Relaxed structures from a DFT study of the reaction Te-O + HF → Te-F + H-O of one molecule with one Te-O bond in amorphous TeO2

They can include metastable forms, forms that only their symmetry keeps from distorting, and reference structures, such as a clean host or a free molecule. Many lattices were held, and may come from another functional. Learned potentials proposed many of the starting structures, and made any amorphous part.

A cell of the film after the reaction (1 F, 1 H, 68 O and 34 Te atoms), relaxed in r2SCAN+rVV10:
104
Lattice="11.6874 0.4127 0.1072 0.4073 12.16 -0.1858 0.1017 -0.1891 11.2822" pbc="T T T"
O 10.35 12.139 0.022
Te 11.853 6.101 0.087
Te 2.267 3 0.242
O 1.471 7.08 0.221
Te 9.284 10.305 0.165
O 7.724 11.382 0.335
Te 3.946 7.201 0.38
O 5.258 12.263 0.501
O 8.155 8.604 0.645
O 0.471 2.57 0.793
O 8.819 3.095 0.813
O 8.456 5.877 0.839
O 10.665 7.712 0.79
O 5.549 7.6 1.268
O 3.731 5.552 1.477
Te 7.473 4.181 1.621
O 3.105 8.309 1.733
O 6.531 2.342 1.86
Te 9.146 7.306 1.853
Te 5.379 10.719 1.964
Te 1.216 8.151 2.057
O 9.673 10.37 2.081
Te 8.786 1.463 2.209
O 2.095 3.719 2.279
O 10.691 1.372 2.538
O 3.592 11.181 2.5
O 10.483 5.783 2.613
O 1.575 1.012 2.659
Te 0.316 2.389 2.794
Te 4.931 1.905 2.869
O 1.348 6.462 2.851
O 6.146 12.046 3.037
Te 3.222 5.107 3.249
O 8.669 2.999 3.328
O 4.73 3.874 3.299
Te 6.073 7.578 3.332
O 5.383 9.323 3.548
O 4.586 6.621 3.922
O 1.755 9.061 3.925
O 8.565 0.3 4.081
Te 9.745 10.747 4.084
Te 2.769 12.023 4.06
O 8.198 9.62 4.237
Te 10.986 6.151 4.395
O 11.005 8.045 4.378
O 3.442 1.343 4.477
O 6.01 2.127 4.459
O 9.104 6.123 4.817
O 0.431 1.785 5.119
Te 8.15 4.328 5.289
O 6.638 7.698 5.286
O 4.16 11.226 5.409
Te 0.885 8.749 5.567
O 9.933 3.883 5.692
Te 6.679 0.967 5.828
O 1.677 7.024 5.887
Te 10.48 1.883 6.068
Te 7.834 8.984 6.125
O 9.349 10.859 6.149
O 7.812 2.414 6.275
Te 4.37 9.563 6.256
Te 4.049 3.075 6.415
O 6.433 10.186 6.446
O 3.198 4.979 6.5
O 2.297 9.615 6.537
O 11.7 12.17 6.527
O 5.187 1.39 6.929
O 7.809 5.293 6.946
O 5.61 3.918 7.017
F 0.291 4.949 7.125
Te 6 5.973 7.306
O 10.656 7.681 7.517
Te 2.307 6.218 7.574
O 10.847 2.648 7.821
Te 10.563 11.364 7.813
O 3.775 7.326 7.911
O 6.918 7.656 7.941
O 3.179 2.74 8.062
H 10.284 8.323 8.148
O 4.334 10.192 8.084
O 9.045 0.651 8.369
Te 10.299 5.876 8.389
Te 2.903 0.815 8.73
O 8.263 3.396 9.041
O 6.162 5.377 9.103
O 12.054 12.133 9.11
Te 2.926 9.538 9.384
O 8.175 9.47 9.435
Te 9.938 2.516 9.534
Te 6.425 3.276 9.56
O 11.685 6.566 9.599
O 9.062 6.84 9.631
O 4.496 1.095 9.684
O 10.609 4.273 9.838
Te 7.452 7.808 9.863
O 2.966 11.372 9.917
O 1.746 1.698 9.95
Te 6.413 11.986 10.223
O 6.982 1.443 10.426
O 1.949 4.402 10.631
O 4.188 8.993 10.652
O 1.089 9.753 10.93
Te 0.678 11.583 10.883
O 6.512 4.104 11.272

A cell of the film after the reaction (1 F, 1 H, 68 O and 34 Te atoms), relaxed in r2SCAN+rVV10:
104
Lattice="11.6874 0.4127 0.1072 0.4073 12.16 -0.1858 0.1017 -0.1891 11.2822" pbc="T T T"
Te 0.196 5.792 -0.085
Te 2.348 3.044 0.043
O 10.285 12.198 0.022
O 6.226 4.312 0.11
O 1.48 7.225 0.125
Te 9.231 10.428 0.125
Te 3.846 7.209 0.345
O 7.712 11.528 0.422
O 10.564 7.721 0.584
O 8.085 8.708 0.561
O 5.245 12.312 0.584
O 0.545 2.562 0.671
O 8.242 5.996 0.67
O 8.801 3.209 0.86
O 5.47 7.648 1.216
O 3.728 5.516 1.469
Te 7.447 4.299 1.6
Te 9.079 7.344 1.712
O 3.072 8.278 1.776
O 6.615 2.442 2.046
O 9.694 10.367 2.018
Te 5.463 10.738 1.976
Te 1.18 8.175 2.072
O 2.167 3.619 2.174
O 10.779 1.45 2.42
Te 8.867 1.519 2.437
O 10.354 5.787 2.415
O 3.665 11.163 2.536
Te 0.481 2.447 2.62
O 1.617 0.983 2.716
O 1.234 6.43 2.716
Te 5.059 1.892 3.05
O 6.245 12.012 3.096
Te 6.004 7.537 3.247
Te 3.224 5.109 3.251
O 8.891 3.048 3.539
O 4.724 3.886 3.488
O 5.371 9.293 3.519
O 4.479 6.633 3.864
O 1.7 8.983 3.926
Te 9.775 10.607 4.031
O 8.771 0.259 4.149
O 10.835 8.06 4.131
O 8.166 9.532 4.123
Te 2.854 11.932 4.111
Te 10.803 6.177 4.237
O 8.902 6.077 4.54
O 3.463 1.277 4.587
O 6.135 2.05 4.644
O 6.525 7.617 5.208
Te 8.098 4.314 5.347
O 4.179 11.141 5.445
Te 0.9 8.574 5.598
O 1.761 6.849 5.706
O 9.896 4.228 5.941
O 0.815 3.479 5.957
Te 7.806 8.859 5.999
Te 6.988 0.964 6.091
O 9.24 10.585 6.082
O 3.43 4.89 6.284
Te 4.426 9.463 6.26
O 6.423 10.102 6.342
O 8.082 2.476 6.356
Te 11.163 2.704 6.381
Te 4.251 3.025 6.405
O 11.47 11.636 6.424
O 2.279 9.508 6.497
H 0.546 11.725 6.695
F 1.098 0.952 6.881
O 7.78 5.526 6.929
O 5.787 3.946 7.012
O 10.82 7.232 7.029
O 5.511 1.4 7.193
Te 2.093 5.75 7.315
Te 5.94 6.009 7.356
Te 10.185 11.199 7.824
O 6.7 7.773 7.953
O 8.679 0.509 8.079
O 3.362 2.809 8.071
O 4.322 10.024 8.082
O 10.825 3.084 8.229
O 3.225 6.917 8.163
Te 10.162 6.147 8.353
Te 3.014 0.852 8.645
O 11.731 12.144 8.939
O 8.177 3.615 9.214
O 6.129 5.431 9.162
O 9.108 7.439 9.319
Te 2.752 9.483 9.319
O 11.725 6.62 9.49
O 7.763 9.738 9.482
Te 6.328 3.364 9.628
O 2.788 11.364 9.704
O 1.761 1.726 9.793
Te 7.318 7.989 9.843
O 4.434 1.156 9.851
Te 9.823 2.832 9.908
Te 6.404 12.096 10.291
O 10.44 4.489 10.36
O 6.955 1.573 10.516
O 1.986 4.442 10.478
O 3.98 8.985 10.643
Te 0.568 11.652 10.663
O 0.962 9.817 10.754

A cell of the film with the gas or its products, at a minimum along the reaction's path (1 F, 1 H, 68 O and 34 Te atoms), relaxed in r2SCAN+rVV10:
104
Lattice="11.8755 -0.2767 -0.0967 -0.278 11.3203 -0.3705 -0.0941 -0.3688 12.1484" pbc="T T T"
O 2.44 10.822 -0.144
O 10.491 5.692 -0.005
O 1.837 7.202 0.065
Te 0.075 4.877 0.165
O 5.022 6.777 0.176
O 0.426 1.109 0.337
O 8.594 2.559 0.26
O 7.643 7.732 0.3
O 5.418 9.619 0.338
O 0.261 9.671 0.395
Te 10.381 1.589 0.47
O 7.351 4.972 0.671
O 3.273 1.988 0.902
O 9.472 10.287 0.966
O 6.268 0.956 1.24
Te 3.598 3.932 1.483
Te 1.719 9.142 1.484
Te 8.184 6.376 1.636
O 11.285 3.522 1.82
Te 5.995 10.764 1.94
Te 4.739 7.329 2.25
O 4.142 10.551 2.32
O 2.185 3.568 2.636
O 4.026 5.645 2.636
O 6.584 6.849 2.598
O 0.296 8.33 2.551
O 4.877 3.184 2.673
Te 10.09 10.132 2.685
O 0.717 5.811 2.838
O 1.563 10.663 2.76
Te 6.711 2.599 3.005
O 8.219 4.839 3.195
O 9.054 8.598 3.199
Te 3.195 0.62 3.593
Te 0.378 4.035 3.56
O 9.079 0.086 3.711
O 6.252 0.955 3.832
O 2.416 7.749 3.885
Te 0.579 7.196 4.18
O 4.972 7.864 4.164
O 9.099 2.635 4.329
O 10.717 4.901 4.382
O 1.752 1.408 4.787
O 6.449 3.396 4.773
Te 8.929 4.577 4.896
Te 7.806 8.593 4.881
O 1.511 5.428 5.111
O 3.949 -0.096 5.185
O 11.112 0.91 5.322
Te 5.225 5.015 5.318
O 8.342 6.868 5.279
Te 3.502 8.224 5.439
Te 9.273 1.072 5.487
O 9.19 9.602 5.745
O 3.802 3.886 5.83
O 1.068 10.387 5.855
O 3.917 6.549 6.201
O 1.683 7.895 6.35
Te 1.158 1.131 6.541
Te 4.818 1.122 6.609
O 1.119 3.217 6.625
Te 2.056 4.816 6.829
O 6.864 8.595 6.844
O 5.394 10.855 6.793
O 9.523 2.605 6.944
O 6.123 4.935 6.973
O 11.131 7.919 7.085
O 3.076 1.268 7.347
Te 0.789 9.318 7.423
O 0.234 5.472 7.535
O 11.014 10.379 7.629
Te 9.587 9.148 7.777
Te 5.354 9.126 7.855
Te 7.321 6.134 8.236
O 5.556 1.894 8.529
F 3.143 10.419 8.542
O 8.794 -0.437 8.694
Te 10.228 2.544 8.679
O 5.799 7.112 8.727
O 10.011 4.406 8.918
Te 11.507 5.841 9.08
O 6.949 4.705 9.416
O 1.42 7.21 9.409
O 6.014 9.981 9.357
H 2.864 -0.174 9.459
Te 5.167 3.406 9.545
O 8.607 2.221 9.589
O 10.39 8.861 9.734
O 8.462 6.898 9.863
O 0.527 4.856 10.314
Te 8.021 -0.135 10.366
O 2.299 0.589 10.374
O 3.778 8.08 10.558
O 3.866 2.575 10.727
Te 2.704 6.522 10.651
O 7.945 9.43 10.838
O 6.362 2.887 10.999
O 9.89 0.207 11.05
Te 9.292 8.085 11.11
Te 0.664 10.62 11.083
Te 8.131 3.654 11.22
Te 5.736 7.839 11.307
O 10.969 2.652 11.438
Te 3.862 0.751 11.527

A cell of the film with the gas or its products, at a minimum along the reaction's path (1 F, 1 H, 68 O and 34 Te atoms), relaxed in r2SCAN+rVV10:
104
Lattice="11.8755 -0.2767 -0.0967 -0.278 11.3203 -0.3705 -0.0941 -0.3688 12.1484" pbc="T T T"
O 2.318 10.899 -0.232
O 10.439 5.674 0.022
O 1.715 7.214 0.027
O 8.47 2.593 0.208
Te 0.027 4.86 0.173
O 5 6.853 0.169
O 5.514 9.711 0.258
O 7.583 7.795 0.352
O 0.178 9.702 0.4
O 0.267 1.132 0.63
Te 10.26 1.635 0.556
O 7.3 5.002 0.646
O 3.448 2.016 0.803
O 9.376 10.25 0.942
O 6.385 0.974 1.308
Te 3.644 3.904 1.414
Te 1.675 9.166 1.395
Te 8.18 6.316 1.67
O 11.272 3.514 1.838
Te 6 10.738 1.949
O 4.13 10.563 2.225
Te 4.748 7.331 2.28
O 2.196 3.544 2.53
O 0.313 8.307 2.524
O 4.002 5.665 2.615
O 6.586 6.783 2.635
Te 10.107 10.119 2.616
O 4.89 3.2 2.676
O 1.552 10.65 2.732
O 0.743 5.788 2.819
Te 6.707 2.541 2.954
O 8.323 4.82 3.126
O 9.141 8.565 3.203
Te 3.188 0.597 3.544
Te 0.432 4.01 3.549
O 9.088 0.039 3.702
O 6.233 0.945 3.856
O 2.44 7.748 3.877
Te 0.605 7.191 4.138
O 4.996 7.872 4.182
O 9.134 2.6 4.301
O 10.769 4.835 4.405
O 6.495 3.419 4.74
O 1.804 1.407 4.804
Te 8.967 4.519 4.864
Te 7.87 8.585 4.858
O 3.955 -0.152 5.113
O 1.549 5.388 5.092
O 11.139 0.888 5.285
Te 5.249 4.987 5.277
O 8.386 6.858 5.255
Te 3.509 8.212 5.449
Te 9.303 1.034 5.464
O 9.252 9.591 5.747
O 1.043 10.356 5.82
O 3.858 3.868 5.904
O 3.934 6.539 6.197
O 1.694 7.875 6.353
Te 1.177 1.09 6.541
Te 4.789 1.088 6.556
O 1.223 3.173 6.691
Te 2.077 4.821 6.832
O 6.923 8.615 6.813
O 5.407 10.862 6.76
O 9.548 2.567 6.929
O 6.222 5 6.894
O 11.174 7.923 7.115
O 3.087 1.032 7.39
Te 0.838 9.322 7.424
O 0.209 5.412 7.497
O 11.057 10.377 7.657
Te 5.407 9.123 7.819
Te 9.624 9.153 7.771
Te 7.357 6.169 8.194
O 5.551 1.946 8.429
O 8.864 -0.409 8.713
Te 10.197 2.493 8.686
O 5.836 7.153 8.684
O 9.991 4.359 8.907
Te 11.466 5.805 9.025
F 3.163 9.978 9.22
O 6.949 4.729 9.336
O 1.376 7.176 9.339
O 6.071 10.002 9.3
Te 5.124 3.47 9.408
O 8.552 2.21 9.57
O 10.437 8.802 9.732
O 8.442 6.864 9.933
H 3.325 9.041 9.921
O 0.497 4.868 10.309
Te 8.022 -0.142 10.363
O 3.726 2.678 10.489
O 1.861 0.972 10.593
Te 2.609 6.519 10.64
O 3.632 8.124 10.567
O 7.971 9.391 10.775
O 6.252 2.967 10.929
O 9.868 0.22 11.121
Te 9.343 8.077 11.104
Te 0.501 10.827 11.124
Te 3.628 0.832 11.248
Te 8.053 3.673 11.159
Te 5.899 7.835 11.381
O 10.891 2.645 11.475

A cell of the film with the gas or its products, at a minimum along the reaction's path (1 F, 1 H, 68 O and 34 Te atoms), relaxed in r2SCAN+rVV10:
104
Lattice="11.8755 -0.2767 -0.0967 -0.278 11.3203 -0.3705 -0.0941 -0.3688 12.1484" pbc="T T T"
O 10.486 5.717 -0.022
O 1.76 7.189 0.027
Te 0.062 4.887 0.107
O 8.508 2.548 0.249
O 5.044 6.768 0.186
O 0.393 9.783 0.238
O 7.656 7.686 0.309
O 5.536 9.627 0.37
O 0.36 1.228 0.499
Te 10.334 1.65 0.565
O 7.307 4.925 0.708
O 3.829 1.922 0.902
O 9.508 10.185 1.015
O 6.545 0.881 1.386
Te 3.769 3.792 1.425
Te 1.678 9.095 1.365
Te 8.175 6.317 1.66
O 11.292 3.485 1.811
Te 6.048 10.691 2.061
O 4.157 10.578 2.24
Te 4.733 7.287 2.256
O 2.212 3.462 2.412
O 0.319 8.263 2.445
O 4.011 5.623 2.622
O 6.593 6.812 2.62
Te 10.116 10.062 2.731
O 1.563 10.632 2.69
O 4.945 3.241 2.838
O 0.794 5.761 2.783
Te 6.754 2.526 3.089
O 8.254 4.806 3.243
O 9.089 8.511 3.254
Te 3.176 0.574 3.54
Te 0.482 3.977 3.485
O 9.072 -0.002 3.75
O 6.254 0.899 3.938
O 2.446 7.754 3.851
Te 0.634 7.143 4.132
O 4.998 7.858 4.165
O 9.12 2.564 4.351
O 10.797 4.801 4.353
O 1.753 1.385 4.766
O 6.508 3.343 4.883
Te 9.02 4.509 4.914
Te 7.84 8.54 4.913
O 3.912 -0.181 5.136
O 1.552 5.417 5.073
O 11.117 0.845 5.279
Te 5.252 4.936 5.295
O 8.362 6.829 5.37
Te 3.535 8.188 5.426
Te 9.281 1.005 5.517
O 3.802 3.841 5.819
O 9.207 9.572 5.777
O 0.994 10.364 5.788
O 3.917 6.508 6.173
O 1.676 7.883 6.292
Te 1.102 1.102 6.497
Te 4.748 1.06 6.549
O 1.147 3.196 6.592
Te 2.073 4.797 6.803
O 5.335 10.837 6.817
O 6.8 8.569 6.888
O 9.59 2.527 6.957
O 6.067 4.933 7
O 11.207 7.884 7.163
O 3.038 1.114 7.364
Te 0.847 9.324 7.387
O 0.233 5.437 7.497
O 11.066 10.325 7.658
Te 9.628 9.097 7.821
Te 5.325 9.133 7.919
Te 7.222 6.117 8.245
O 5.669 2 8.364
O 8.883 -0.473 8.75
Te 10.232 2.527 8.726
O 5.71 7.107 8.755
O 9.987 4.398 8.889
Te 11.501 5.829 9.028
O 6.8 4.702 9.447
O 1.436 7.19 9.352
O 6.082 9.974 9.38
Te 5.109 3.332 9.505
H 2.01 1.212 9.613
O 8.581 2.207 9.594
F 3.665 -0.297 9.667
O 10.406 8.82 9.737
O 8.441 6.884 9.873
O 1.208 1.304 10.162
O 0.503 4.833 10.275
Te 8.09 -0.171 10.416
O 3.811 2.163 10.493
Te 2.705 6.568 10.64
O 3.752 8.139 10.645
O 8 9.401 10.884
O 6.264 2.843 11.005
O 9.94 0.212 11.126
Te 9.329 8.027 11.122
Te 8.05 3.628 11.219
Te 0.8 -0.293 11.252
Te 4.214 0.521 11.429
Te 5.794 7.822 11.354
O 10.844 2.695 11.465
O 2.605 -0.412 11.957

A cell of the film after the reaction (1 F, 1 H, 68 O and 34 Te atoms), relaxed in r2SCAN+rVV10:
104
Lattice="11.8755 -0.2767 -0.0967 -0.278 11.3203 -0.3705 -0.0941 -0.3688 12.1484" pbc="T T T"
O 10.465 5.727 -0.018
O 1.751 7.196 0.024
Te 0.046 4.903 0.124
O 5.039 6.767 0.181
O 0.413 9.803 0.213
O 8.498 2.536 0.252
O 7.646 7.685 0.319
O 5.528 9.637 0.351
O 0.395 1.275 0.487
Te 10.353 1.655 0.573
O 7.291 4.915 0.718
O 3.8 1.916 0.872
O 9.558 10.199 1.03
Te 1.68 9.101 1.349
O 6.538 0.885 1.384
Te 3.759 3.773 1.417
Te 8.168 6.31 1.665
O 11.282 3.49 1.82
Te 6.035 10.689 2.049
O 4.145 10.587 2.221
Te 4.729 7.282 2.258
O 2.205 3.459 2.413
O 0.32 8.263 2.427
O 4.008 5.621 2.624
O 6.587 6.801 2.628
O 1.558 10.632 2.687
O 4.942 3.223 2.824
O 0.787 5.76 2.783
Te 10.127 10.06 2.757
Te 6.755 2.519 3.076
O 8.262 4.798 3.237
O 9.082 8.509 3.251
Te 3.165 0.579 3.54
Te 0.477 3.978 3.496
O 9.075 -0.005 3.759
O 2.442 7.762 3.849
O 6.256 0.895 3.932
Te 0.631 7.15 4.123
O 4.99 7.869 4.161
O 9.123 2.56 4.352
O 10.798 4.797 4.362
O 1.755 1.363 4.782
O 6.505 3.344 4.87
Te 9.018 4.498 4.914
Te 7.835 8.534 4.912
O 3.938 -0.18 5.121
O 1.543 5.419 5.07
O 11.115 0.842 5.325
Te 5.253 4.939 5.277
O 8.354 6.821 5.365
Te 3.528 8.19 5.429
Te 9.281 1 5.526
O 3.802 3.846 5.798
O 9.206 9.561 5.779
O 1.049 10.36 5.832
O 3.92 6.505 6.159
O 1.678 7.867 6.3
Te 1.156 1.099 6.54
Te 4.787 1.057 6.52
O 1.177 3.192 6.591
Te 2.083 4.803 6.797
O 5.376 10.837 6.803
O 6.791 8.539 6.886
O 9.553 2.544 6.964
O 6.057 4.927 6.991
O 11.212 7.865 7.165
O 3.084 1.131 7.34
Te 0.856 9.305 7.416
O 0.231 5.404 7.507
O 11.076 10.301 7.663
Te 9.633 9.078 7.818
Te 5.33 9.145 7.915
Te 7.198 6.114 8.238
O 5.678 2.008 8.358
O 8.632 10.841 8.389
Te 10.21 2.528 8.723
O 5.684 7.091 8.755
O 9.976 4.398 8.906
Te 11.502 5.815 9.031
O 1.444 7.168 9.345
O 6.773 4.685 9.434
O 6.137 9.942 9.371
Te 5.101 3.343 9.48
F 3.821 -0.355 9.616
O 8.564 2.2 9.602
O 10.402 8.791 9.736
O 8.415 6.88 9.88
O 1.157 1.189 9.96
H 1.992 1.689 10.076
O 0.5 4.823 10.288
Te 8.107 -0.181 10.421
O 3.738 2.138 10.45
Te 2.708 6.563 10.645
O 3.75 8.136 10.642
O 8.02 9.407 10.918
O 6.217 2.839 11.007
O 9.959 0.22 11.129
Te 9.325 8.008 11.125
Te 0.759 -0.27 11.217
Te 8.023 3.611 11.229
Te 4.218 0.513 11.383
Te 5.792 7.82 11.351
O 10.835 2.711 11.474
O 2.59 -0.394 11.849

A cell of the film after the reaction (1 F, 1 H, 68 O and 34 Te atoms), relaxed in r2SCAN+rVV10:
104
Lattice="11.8755 -0.2767 -0.0967 -0.278 11.3203 -0.3705 -0.0941 -0.3688 12.1484" pbc="T T T"
O 2.486 10.83 -0.287
O 1.85 7.22 0.016
O 10.456 5.611 0.089
O 5.096 6.686 0.146
Te 0.056 4.815 0.218
O 7.704 7.634 0.246
O 8.592 2.47 0.313
O 5.483 9.528 0.254
O 0.31 9.688 0.287
O 0.451 1.114 0.527
Te 10.426 1.548 0.601
O 7.383 4.888 0.7
O 3.418 1.903 0.98
O 9.407 10.13 1.113
O 6.293 0.886 1.257
Te 1.744 9.121 1.369
Te 3.663 3.841 1.497
Te 8.227 6.298 1.644
O 11.303 3.429 1.834
Te 5.986 10.672 1.931
Te 4.776 7.27 2.217
O 4.14 10.478 2.296
O 0.348 8.268 2.437
O 2.231 3.523 2.637
O 6.618 6.782 2.575
O 4.06 5.611 2.665
O 1.56 10.617 2.686
O 4.927 3.167 2.769
O 0.664 5.748 2.767
Te 10.048 9.953 2.815
Te 6.725 2.472 2.993
O 8.293 4.787 3.206
O 9.062 8.406 3.388
Te 3.169 0.549 3.616
Te 0.439 3.976 3.586
O 8.96 -0.127 3.824
O 6.247 0.854 3.847
O 2.468 7.728 3.839
Te 0.632 7.164 4.084
O 5.024 7.873 4.101
O 9.124 2.45 4.305
O 10.75 4.719 4.44
O 1.631 1.304 4.697
O 6.596 3.324 4.789
Te 8.966 4.307 4.87
O 1.496 5.422 4.999
Te 7.6 8.795 4.956
O 3.867 -0.204 5.218
Te 5.284 4.951 5.239
O 11.016 0.706 5.273
Te 3.573 8.175 5.406
Te 9.196 0.887 5.541
O 7.747 7.073 5.667
O 3.953 3.796 5.79
O 1.028 10.38 5.834
O 9.053 9.66 5.851
O 4.026 6.49 6.124
O 1.737 7.875 6.314
O 1.034 3.229 6.361
O 6.316 9.642 6.444
Te 1.021 1.125 6.463
Te 4.6 0.903 6.832
Te 1.994 4.772 6.767
O 9.585 2.505 6.938
O 6.207 4.974 6.98
O 2.863 1.445 7.212
O 11.235 7.89 7.162
Te 0.888 9.309 7.404
O 0.21 5.325 7.55
O 4.037 10.682 7.511
O 11.088 10.336 7.673
Te 7.595 6.102 7.755
Te 5.277 9.142 7.945
Te 9.675 9.106 7.918
O 6.628 7.596 8.251
O 8.626 10.811 8.438
O 5.182 1.825 8.668
Te 10.266 2.491 8.693
F 3.11 3.802 8.722
O 10.005 4.346 8.923
Te 11.514 5.785 9.081
O 1.493 7.068 9.327
O 6.02 10.121 9.335
O 7.09 5.285 9.468
O 8.649 2.123 9.586
Te 4.971 3.428 9.592
O 10.488 8.872 9.781
H 7.808 5.858 9.987
O 8.883 6.774 10.006
O 0.483 4.82 10.363
O 3.873 7.904 10.426
Te 8.088 -0.214 10.469
O 2.144 0.873 10.527
Te 2.717 6.404 10.633
O 7.993 9.295 10.796
O 6.4 2.822 10.937
O 3.859 2.758 10.961
Te 0.667 10.785 11.043
O 9.951 0.105 11.201
Te 9.446 8.067 11.227
Te 8.123 3.518 11.265
Te 5.827 7.717 11.277
Te 3.798 0.778 11.448
O 10.949 2.583 11.497

A cell of the film after the gas was taken out (68 O and 34 Te atoms), relaxed in r2SCAN+rVV10:
102
Lattice="11.8755 -0.2767 -0.0967 -0.278 11.3203 -0.3705 -0.0941 -0.3688 12.1484" pbc="T T T"
O 2.381 10.818 -0.29
O 10.497 5.621 -0.007
O 1.815 7.16 0.02
Te 0.078 4.799 0.144
O 5.073 6.676 0.193
O 7.72 7.558 0.181
O 8.528 2.516 0.252
O 5.532 9.488 0.309
O 0.239 9.645 0.379
O 0.348 1.086 0.612
Te 10.331 1.582 0.585
O 3.463 1.916 0.836
O 7.362 4.881 0.763
O 9.356 10.009 1.003
O 6.397 0.846 1.281
Te 3.739 3.826 1.435
Te 1.737 9.106 1.381
Te 8.243 6.3 1.654
O 11.303 3.461 1.814
Te 6.044 10.642 1.963
Te 4.782 7.241 2.28
O 4.186 10.456 2.313
O 2.241 3.512 2.488
O 0.374 8.246 2.504
O 6.671 6.891 2.576
O 4.911 3.045 2.724
O 4.157 5.528 2.66
Te 10.098 9.949 2.673
O 1.594 10.585 2.708
O 0.763 5.739 2.797
Te 6.741 2.458 2.999
O 8.287 4.848 3.268
O 9.158 8.419 3.359
Te 0.481 3.954 3.52
Te 3.211 0.523 3.597
O 9.07 -0.083 3.703
O 6.301 0.833 3.861
O 2.501 7.694 3.877
Te 0.665 7.14 4.128
O 5.042 7.748 4.189
O 9.151 2.493 4.294
O 10.811 4.718 4.404
O 1.708 1.314 4.704
O 6.547 3.289 4.793
Te 9.03 4.352 4.898
Te 7.729 8.703 4.927
O 1.617 5.378 5.048
O 3.897 -0.2 5.219
O 11.085 0.763 5.258
Te 5.342 4.905 5.339
Te 9.245 0.882 5.469
Te 3.578 8.114 5.47
O 8.043 7.055 5.659
O 3.904 3.774 5.797
O 9.144 9.716 5.785
O 1.049 10.372 5.822
O 3.942 6.427 6.227
O 1.722 7.882 6.33
O 1.003 3.195 6.359
Te 1.058 1.128 6.456
O 6.478 9.489 6.546
Te 2.085 4.673 6.749
Te 4.674 0.939 6.774
O 9.535 2.437 6.945
O 6.207 4.838 7.02
O 11.191 7.926 7.097
O 2.958 1.52 7.246
Te 0.855 9.325 7.397
O 0.292 5.396 7.471
O 4.169 10.743 7.496
O 11.07 10.364 7.656
Te 9.634 9.141 7.813
Te 5.301 9.101 7.948
Te 7.591 5.972 8.169
O 6.334 7.323 8.393
O 5.511 1.947 8.515
Te 10.183 2.416 8.707
O 8.888 -0.449 8.795
O 10.037 4.296 8.862
Te 11.55 5.745 9.017
O 1.466 7.097 9.349
O 6.027 10.057 9.367
Te 5.125 3.47 9.508
O 6.886 4.823 9.501
O 8.542 2.183 9.608
O 10.44 8.808 9.696
O 8.691 6.741 9.798
O 0.529 4.76 10.281
Te 8.043 -0.239 10.455
O 1.941 0.853 10.518
O 3.836 7.94 10.497
O 3.74 2.661 10.601
Te 2.708 6.425 10.634
O 7.981 9.254 10.746
O 6.269 2.923 11.007
Te 9.381 7.968 11.082
Te 0.539 10.755 11.112
O 9.904 0.116 11.194
Te 8.073 3.617 11.238
Te 3.675 0.786 11.277
Te 5.815 7.685 11.308
O 10.925 2.573 11.474

A cell of the film after the reaction (1 F, 1 H, 68 O and 34 Te atoms), relaxed in r2SCAN+rVV10:
104
Lattice="11.6874 0.4127 0.1072 0.4073 12.16 -0.1858 0.1017 -0.1891 11.2822" pbc="T T T"
Te 11.875 6.107 0.04
O 6.389 4.364 0.139
O 10.361 12.239 0.068
O 1.489 7.098 0.197
Te 9.442 10.376 0.185
Te 2.283 3.019 0.266
Te 3.876 7.221 0.348
O 7.868 11.501 0.36
O 5.333 12.308 0.392
O 8.199 8.733 0.595
O 10.659 7.74 0.737
O 0.487 2.571 0.813
O 8.417 5.973 0.767
O 8.88 3.201 0.955
O 5.493 7.697 1.245
O 3.769 5.538 1.454
Te 7.537 4.332 1.672
Te 9.15 7.378 1.814
O 3.089 8.225 1.825
Te 5.31 10.749 1.941
O 6.623 2.433 1.99
Te 1.189 8.14 2.071
O 9.723 10.427 2.103
O 2.148 3.711 2.232
Te 8.787 1.559 2.35
O 3.542 11.237 2.509
O 10.713 1.433 2.611
O 10.373 5.832 2.614
O 1.58 1.074 2.719
Te 0.32 2.453 2.819
O 1.263 6.441 2.829
Te 4.998 1.932 2.906
O 6.132 12.062 2.997
Te 3.257 5.144 3.229
Te 6.034 7.638 3.268
O 4.759 3.903 3.367
O 8.766 3.036 3.534
O 5.34 9.377 3.531
O 4.575 6.643 3.88
O 1.654 9.083 3.907
Te 9.718 10.74 4.136
Te 2.745 12.076 4.087
O 8.563 0.319 4.168
O 10.897 8.103 4.282
O 8.147 9.67 4.256
Te 10.844 6.222 4.422
O 3.46 1.363 4.509
O 6.051 2.089 4.526
O 8.943 6.176 4.746
O 0.407 1.94 5.19
Te 8.083 4.398 5.347
O 6.542 7.71 5.269
O 4.109 11.261 5.474
Te 0.816 8.719 5.556
O 1.703 7.018 5.735
Te 6.776 0.984 5.92
O 9.859 4.055 5.853
Te 10.459 1.996 6.13
Te 7.722 8.937 6.156
O 9.352 10.86 6.196
Te 4.083 3.103 6.346
O 3.199 4.959 6.262
Te 4.306 9.573 6.275
O 7.791 2.493 6.387
O 6.354 10.198 6.442
O 2.205 9.636 6.483
O 11.645 12.287 6.544
O 5.269 1.435 7.002
O 7.723 5.436 6.995
O 10.857 7.169 7.069
O 5.499 3.996 7.231
Te 2 5.932 7.345
Te 5.919 6.018 7.472
O 2.947 2.661 7.791
Te 10.486 11.406 7.788
O 10.828 2.736 7.894
O 6.8 7.856 7.933
O 4.193 10.067 8.111
O 3.194 7.031 8.189
O 8.925 0.648 8.328
H 4.818 1.068 8.375
Te 10.194 6.021 8.369
Te 2.485 0.754 8.58
O 4.298 0.866 9.227
O 8.264 3.543 9.176
O 6.189 5.516 9.249
O 11.978 12.397 9.151
Te 2.593 9.494 9.328
O 9.114 7.133 9.444
O 8.334 9.675 9.377
O 11.733 6.574 9.538
Te 9.941 2.588 9.641
Te 6.452 3.302 9.72
O 2.774 11.377 9.806
O 1.68 1.76 9.931
Te 7.445 8.102 9.859
O 10.7 4.228 10.041
Te 6.655 11.831 10.273
O 6.926 1.555 10.491
F 6.037 9.773 10.526
O 1.98 4.412 10.631
O 3.662 8.938 10.722
O 0.922 9.82 10.768
Te 0.677 11.692 10.883
